DFT results

CoSn4Bi (C2/c) by r²SCAN => orbital-resolved DOS at E_F for Co 3d (eV⁻¹ per Co atom) 0.91, orbital-resolved DOS at E_F for Sn 5s (eV⁻¹ per Sn atom) 0.081, orbital-resolved DOS at E_F for Sn 5p (eV⁻¹ per Sn atom) 0.35, orbital-resolved DOS at E_F for Bi 6s (eV⁻¹ per Bi atom) 0.045, orbital-resolved DOS at E_F for Bi 6p (eV⁻¹ per Bi atom) 0.52
tetragonal SrTi2As2O (P4/mmm) by r²SCAN => volume 19.1 Å3/atom
monoclinic RbAcTiSe4 (P2_1/m) by r2SCAN+rVV10 => electric field gradient V_zz at Rb 1.42 ×10²¹ V/m², quadrupole asymmetry parameter for rubidium 0.07, magnitude of the Rb quadrupole coupling constant 4.58 MHz, position of the highest-frequency peak in the rubidium NQR spectrum 2.29 MHz, electric field gradient V_zz at Ac 17.4 ×10²¹ V/m², quadrupole asymmetry parameter for actinium 0.61
orthorhombic ScCoZn2 (Cmcm) by r²SCAN => orbital-resolved DOS at E_F for Sc 3d (eV⁻¹ per Sc atom) 0.55, orbital-resolved DOS at E_F for Co 3d (eV⁻¹ per Co atom) 0.59, orbital-resolved DOS at E_F for Zn 3d (eV⁻¹ per Zn atom) 0.012
Ti3GeO (Cmcm) by r²SCAN => bare conduction-electron plasma energy E_p 2.92 eV, unscreened plasma energy (minimum over polarisation directions) 2.20 eV, first (lowest) plasmon energy 17.51 eV, localized surface plasmon resonance quality factor −ε_1/ε_2 at 633 nm 0.05, solar absorptance at zero transmittance 43 %, luminous transmittance T_lum for a 10 nm thin film 24 %
hexagonal Sc5Ni9Si7 (P-6) by r²SCAN => resistivity–mean free path product along the worst axis 61.6 ×10⁻¹⁶ Ω m²
tetragonal CoIrGa2 (P4/mmm) by r²SCAN (remark: metallic, and in good metals electrons carry most of the heat) => ratio of bulk to shear moduli (K/G) 2.43, longitudinal sound velocity v_L 5.08 km s⁻¹, shear-wave speed c_s 2.62 km s⁻¹, mean acoustic wave velocity 2.94 km s⁻¹, Debye characteristic temperature 374 K, lower limit of lattice thermal conductivity 1.1 W/m-K
Cd2(HF2)(PF6)F2 (P-1) by r²SCAN => band gap E_g neglecting spin-orbit coupling (r2SCAN) 4.84 eV
tetragonal CaNiRhGe2 (I-4m2) by r²SCAN => formation energy -0.67 eV atom⁻¹
tetragonal KNi2S2 (I4/mmm) by r²SCAN => formation energy -0.74 eV atom⁻¹
Hf3Cu2Al4 (C2/m) by r²SCAN => 400–700 nm absorption cross section per volume of a sphere in water in the small-particle limit 14 μm²/μm³, 700–1350 nm absorption cross section per volume of a sphere in water in the small-particle limit 5.7 μm²/μm³
Zr5AuZn4 (P4/mmm) by r²SCAN => average Bader volume per Zr atom 16.5 Å3, average Bader volume per Au atom 24.8 Å3, average Bader volume per Zn atom 19.8 Å3
trigonal Ba3InTe2O9 (P-3m1) by r²SCAN => bare conduction-electron plasma energy E_p 2.58 eV, unscreened plasma energy (minimum over polarisation directions) 2.52 eV, first (lowest) plasmon energy 0.97 eV, interband threshold energy E_ib 1.21 eV, width of the transparent region above the plasmon frequency 0.24 eV, solar absorptance at zero transmittance 78 %
rhombohedral BiFe2ScO6 (R3) by r2SCAN+U => hole eff. mass (ab plane) 2.6 m0, hole effective mass along the c axis 2.2 m0
tetragonal Sr2Ni3ZnAs4 (P-4m2) by r²SCAN => volume 17.8 Å3/atom
rhombohedral AgAuBi6 (R-3) by r2SCAN+rVV10 => reflectance at 450 nm 72 %, reflectance at 550 nm 73 %, reflectance at 633 nm 74 %, reflectance at 650 nm 74 %
La12Co5Rh (C2/m) by r2SCAN+rVV10 => 5d orbital population per La atom (occupied states) 2.2, lanthanum 5d band centre (filled states only, Fermi level at zero) -1.64 eV, 4f orbital population per La atom (occupied states) 0.2, lanthanum 4f band centre (filled states only, Fermi level at zero) -1.48 eV, 3d orbital population per Co atom (occupied states) 8.0, cobalt 3d band centre (filled states only, Fermi level at zero) -1.64 eV
jagüéite (Cu2Pd3Se4) by r²SCAN => computed band-gap energy 0.00 eV
hexagonal Hf4AlGeC2 (P-6m2) by r²SCAN => Re ε_r at 633 nm wavelength -2.8, imaginary permittivity ε″ at 633 nm 16
Rb2AlPu3O12 (R-3m) by r²SCAN => net spin moment 0.28 Bohr magnetons per atom
orthorhombic HoIrSi (Pnma) by r²SCAN => Re ε_r at 633 nm wavelength 6.3, imaginary permittivity ε″ at 633 nm 13
orthorhombic Na3Ca2EuBiSb2 (Amm2) by r2SCAN+rVV10 => effective hole mass parallel to a 3.0 m0
trigonal GaGeSe3 (P-31m) by r2SCAN+rVV10 => splitting of the top two valence bands 0.16 eV
orthorhombic Cu7Ag (Pmmm) by r²SCAN => shear modulus G 46.0 GPa, Young's modulus (Y) 125 GPa, transverse contraction ratio 0.36, ρ 9.39 g/cm^3, bulk modulus under hydrostatic loading 150 GPa, A_U 3.4
Cd2MnNpO6 (R-3) by r2SCAN+U shifted to the HSE06 gap => static index of refraction (electronic only) 2.47, clamped-ion dielectric permittivity ε(∞) 6.09, real refractive index (589 nm) 3.39, long-wavelength refractive-index anisotropy 0.058, refractive-index anisotropy at 589 nm 0.731, energy at which direct absorption first reaches 1 per micrometre 2.07 eV
tetragonal Ir3Zn (I4/mmm) by r²SCAN => elastic modulus c11 430 GPa, elastic modulus c12 240 GPa, elastic modulus c13 230 GPa, elastic modulus c33 444 GPa, elastic modulus c44 173 GPa, elastic modulus c66 154 GPa
Ca2Mg(AsO4)2·2H2O (P21/c) by r²SCAN => hole effective mass at 3 degrees from the crystallographic c direction 4.3 m0, m_h* (∥ b) 8.8 m0, hole effective mass m_h* at 3° from the (100) normal 14 m0
CsAc(CO3)2 (C2/c) by HSE => computed smallest direct gap 6.42 eV, computed E_g (with SOC) 6.41 eV, computed E_g^dir (with SOC) 6.43 eV
trigonal YScCo2Ge2 (P-3m1) by r²SCAN => saturation magnetization 0.24 T, spin polarization at E_F -12 %
monoclinic NiPdAlF6 (C2/c) by r2SCAN+U => electric field gradient V_zz at Ni 1.61 ×10²¹ V/m², quadrupole asymmetry parameter for nickel 0.12, magnitude of the Ni quadrupole coupling constant 6.31 MHz, position of the highest-frequency peak in the nickel NQR spectrum 3.16 MHz, electric field gradient V_zz at Al -1.17 ×10²¹ V/m², quadrupole asymmetry parameter for aluminum 0.31
SrZn2Al2 (I4/mmm) by r²SCAN => bulk modulus B 57 GPa
rhombohedral BaPd(PO4)2 (R-3) by r²SCAN => band gap E_g neglecting spin-orbit coupling (r2SCAN) 2.00 eV